Calculated properties

AgSi2Sb2As (Cc), using the AgSi2Bi2As cell parameters
functional: r²SCAN
DOS near E_F (about ±0.4 eV): 0.186 states/eV per atom

GaAl3N2P2 (P3m1)
functional: MACE-MPA-0 (machine-learned potential)
G_VRH: 43.27 GPa
aggregate Young's modulus Y (VRH): 113.3 GPa
elastic tensor component C11: 146.4 GPa
elastic tensor component C12: 65.73 GPa
elastic tensor component C13: 66.80 GPa
elastic tensor component C33: 209.9 GPa

ZrNi4Sb (F-43m), +2.4% biaxial strain in the (001) plane, other dimensions held
functional: GGA-PBEsol
average nearest-neighbour interatomic distance: 2.576 Å
minimum first-shell coordination distance d_min of Sb: 2.848 Å
largest Sb–ligand distance in the first coordination shell: 3.013 Å

Hf2W2N3 (Imm2), biaxially strained by -2% in the (010) plane
functional: GGA-PBEsol
DOS near E_F (about ±0.2 eV): 0.445 states/eV per atom
E_strained − E_unstrained: 23.14 meV atom⁻¹
average in-plane normal stress (+ tensile, − compressive): -16.47 GPa

orthorhombic perovskite cadmium titanate (Pnma), ε_[001] = +0.8%, uniaxial
functional: EV93
median optical transition energy: 4.989 eV

D019 Fe3Ge (P63/mmc), spins 90° spiral
functional: GGA-PBEsol
average nearest-neighbour interatomic distance: 2.481 Å

FeNiAl2 (P4/mmm)
functional: DFT-LDA
remark: doubtful: differences from other cells or methods may come from unequal k-meshes, smearings or other settings
lowest optical phonon frequency at Γ (imaginary shown as negative): 202.4 1/cm

Ru3Si2B2 (Cmmm)
functional: r2SCAN+SOC
DOS near E_F (about ±0.2 eV): 0.285 states/eV per atom

CaAl2Te4 (P-42m)
functional: r2SCAN+rVV10
electron effective mass m*: 0.23 mₑ

IrNTe (P2_1/c)
functional: GGA-PBEsol
remark: doubtful: two programs disagree under PBEsol
formation energy: 0.26 eV per atom

Zr3PbO (Cmcm)
functional: GGA-PBEsol
unit-cell parameter a: 3.471 Å
b-axis lattice constant: 11.63 Å
c: 9.017 Å
crystallographic density D_x: 9.069 g cm⁻³
average nearest-neighbour interatomic distance: 2.419 Å

Li4TiS4 (I-42m)
functional: WC
formation energy: -1.38 eV per atom

Ni4Cu3 (I4/mmm), biaxially strained by +1.5% in the (001) plane
functional: r²SCAN
DOS near E_F (about ±0.2 eV): 0.925 states/eV per atom
degree of spin polarisation around E_F: -63.41 %
largest atomic spin magnetic moment: 0.678 μB
E_strained − E_unstrained: 2.506 meV atom⁻¹
average in-plane normal stress (+ tensile, − compressive): 2.448 GPa

BaHfSb2O8 (P-3m1)
functional: CHGNet 0.3.0 (machine-learned potential)
V/N: 18.6 Å³/atom

Ti4TaGe5 (P4/mmm)
functional: SCAN
V/N: 15.7 Å³/atom

Ir4Ru5Ni (P4/mmm)
functional: GGA-PBEsol
DOS near E_F (about ±0.2 eV): 1.073 states/eV per atom

RhNi2Cu2Al5 (P4mm), biaxially strained by -1% in the (001) plane
functional: r²SCAN
DOS near E_F (about ±0.2 eV): 0.319 states/eV per atom
average in-plane normal stress (+ tensile, − compressive): -1.919 GPa

Ca4Ti3O10 (I4/mmm)
functional: SevenNet-0 (machine-learned potential)
V/N: 12.2 Å³/atom

ordered TiSe1.5Te0.5 (R3m)
functional: optB88-vdW
DOS near E_F (about ±0.2 eV): 0.630 states/eV per atom

antimony trifluoride (SbF3) (P6_3/mmc)
functional: rSCAN
electron effective mass m*: 4.79 mₑ

Au4Ag2Sn3 (C2/m)
functional: PET-OMAD-S (machine-learned potential)
lowest optical phonon frequency at Γ (imaginary shown as negative): 22.74 1/cm

Y5TiZn6 (Immm)
functional: PET-MAD-S 1.6 (machine-learned potential)
remark: without LO-TO splitting
top zone-centre optical mode: 186 1/cm

Pb4Sn2S3Se3 (Cm)
functional: optB88-vdW
computed band gap E_g: 0.44 eV

Cd2SnCuO4 (Imm2)
functional: MN15-L
DOS near E_F (about ±0.2 eV): 0.244 states/eV per atom